First-principles data

| compound | theory | bulk modulus K [GPa] |
|---|---|---|
| CsCl-type TiZn | r2SCAN | 126 |